First-principles data

At the DFT-r2SCAN level, rhombohedral K2Na3LiSb2 in R3m shows a volume of 27.4 Å³ per atom.
According to r2SCAN+rVV10, monoclinic NaCaIBr2 in C2/m has a density-of-states mass of the electrons of 0.89 mₑ, an electron mass in the lightest direction of 0.53 mₑ, an electron mass in the heaviest direction of 1.96 mₑ, an electrons' distance to the next band at their edge of 0.66 eV, a density-of-states mass of the holes of 18.67 mₑ and a hole mass in the lightest direction of 13.69 mₑ.
According to DFT-r2SCAN, tetragonal calcium perrhenate in I-4 has an electronic permittivity of 3.11, a lowest optical vibration at Γ of 80 cm⁻¹ and a highest vibration at Γ, with the longitudinal shift of 994 cm⁻¹.
According to HSE06, on the structure from r2SCAN, of the electrons alone, at long wavelengths, trigonal NaBaLuF6 in P312 has a refractive index in HSE06 of 1.401 and a birefringence in HSE06 of 0.001.
According to r2SCAN, of the electrons alone, at long wavelengths, tetragonal lithium fluoride in P42/mnm has a birefringence of 0.003 and a refractive index of 1.343. When LiF (Fm-3m) is measured, the refractive index is 1.392 (single crystal, visible).
According to DFT-r2SCAN, Na4CuAuSb2 in C2/m has an electronic permittivity by r2SCAN of 11.81.
At the DFT-r2SCAN level, G-phase Sc6Ni7Al16 shows a volume of 15.0 Å³ per atom.
At the DFT-r2SCAN level, tetragonal MgRh4Al3 in I4/mmm shows a net moment of 0.00 μB per atom.
At the DFT-r2SCAN level, tetragonal ThB2C2 in I4/mcm shows an energy of formation of -0.44 eV per atom.
According to DFT-r2SCAN, triclinic K2SnH2S3 in P1 has a volume of 24.4 Å³ per atom.
At the DFT-r2SCAN level, tetragonal Li2CaSc3Al4 in P4/mmm shows a density of 2.40 g/cm³, a cohesive energy of 3.42 eV/atom and a states at Fermi level of 0.496 per eV per atom.
At the DFT-HSE06 level, orthorhombic caesium beryllium phosphate in Pnma shows a calculated band gap of 7.29 eV.
At the DFT-r2SCAN level, cubic Na15Pb4 in I-43d (remark: the magnetic order is undecided) shows a net moment of 0.04 μB per atom.
At the DFT-r2SCAN level, trigonal LuAl2GeSi in P3m1 shows a net moment of 0.00 μB per atom.
At the r2SCAN+rVV10 level, LuI2Br in P-1 shows a mean electron mass of 1.44 electron masses.
According to DFT-HSE06, orthorhombic HfSnO4 in Cmmm has a volume of 12.3 Å³ per atom.
According to r2SCAN+rVV10, SnBr2 in Pnma has an energy of formation of -0.77 eV per atom. Measurements on SnBr2 (Pnma) find a formation enthalpy of -63.6 kcal/mol, or -0.919 eV/atom (single crystal, 298 K).
At the a learned potential, on a structure that the potential relaxed and DFT didn't level, tetragonal Ba8Ge in I4/mmm shows a volume by a learned potential, on a structure that it relaxed and DFT didn't of 52.71 Å³ per atom, a formation energy by a learned potential, on a structure that it relaxed and DFT didn't of -0.068 eV per atom and an energy above rivals by a learned potential, on a structure that it relaxed and DFT didn't of 127 meV per atom.
At the DFT-HSE06 level, CaGeF6 in R-3 shows a calculated least direct gap of 9.03 eV.
At the r2SCAN, from the optical spectrum level, rhombohedral Nb2In7C in R-3m shows a plasma energy of the free electrons of 5.25 eV.
At the DFT-HSE06 level, cubic RhAsS in P213 shows a calculated band gap of 1.96 eV. As measured, RhAsS (phase not stated) has a band gap of 1.2 eV.
According to DFT-r2SCAN, Li3Rh2H6 in I4/mmm has a volume of 8.2 Å³ per atom.
According to DFT-r2SCAN, K2NaCu3As2 in R3m has an energy of formation of -0.39 eV per atom.
At the DFT-r2SCAN level, RaGaH3 in R3m shows a density of 5.99 g/cm³, a cohesive energy of 2.50 eV/atom and a states at Fermi level of 0.016 per eV per atom.
According to r2SCAN+D4, AlTeBr3Cl4 in P63mc has a net moment of 0.00 μB per atom.
At the Boltzmann equation in PET-MAD, on a structure that the potential relaxed and DFT didn't level, orthorhombic sodium iodate in Pnma (temperature: 300) shows a share of the lattice thermal conductivity that is tunnelling between modes at 300 K by the Boltzmann equation in a learned potential of 16 %, a share of the heat-carrying phonons' scattering that is by four-phonon collisions at 300 K by the Boltzmann equation in a learned potential of 10 % and a free path beyond which half of the heat is carried at 300 K by the Boltzmann equation in a learned potential of 7.2 nm.
At the DFT-r2SCAN level, rock salt strontium monotelluride shows a density of 4.74 g/cm³ and a cohesive energy of 4.07 eV/atom. As measured, it has a density of 4.83 g/cm³ (rock-salt) and a cohesive energy of 660 kJ/mol (heats of formation).
At the r2SCAN+rVV10 level, tetragonal Th2PbBiPo2 in P-4m2 shows a volume of 32.1 Å³ per atom.
At the DFT-HSE06 level, rhombohedral KInS2 in R-3m shows a calculated least direct gap of 3.20 eV.
At the r2SCAN+rVV10 level, orthorhombic molybdic oxide in Cmcm shows a lowest optical vibration at Γ of 94 cm⁻¹, a highest vibration at Γ, with the longitudinal shift of 1000 cm⁻¹ and a mean frequency of the polar vibrations of 130 cm⁻¹.
At the DFT-r2SCAN level, monoclinic Sr2UN3F in P21/c (spin polarization neglected) shows an energy of formation of -1.91 eV per atom.
At the r2SCAN+rVV10 level, CuZnSn3P5 in P1 shows a mean mass of the heavier carrier of 0.33 mₑ.